Computed values

Ta2CrIr (P4/mmm) / PBEsol / theoretical band gap: 0.00 eV
HfCrSi2C4 (P3m1), cell parameters taken from HfTaSi2C4 / HSE06 / theoretical band gap: 1.13 eV
Mo2Ru3Ag2Rh (Amm2) / PBEsol / Debye temperature from elastic constants: 414.6 K
WCu (P63/mmc) / TM / E_form: 1.25 eV per atom
Pb3Si11 (I-4m2) / r²SCAN / volume: 23.7 Å³/atom
Tl2Al2SeTe3 (P3m1) / vdW-DF / theoretical band gap: 0.00 eV
BaAg2S2 (P-3m1) / PET-OMAD-S (machine-learned potential) / maximum zone-centre vibrational frequency of the computational cell: 258.6 1/cm
Y2Ir2Cu (Immm) / HSE06 / lowest q = 0 optical phonon frequency ν_opt (minus sign if imaginary): 85.86 1/cm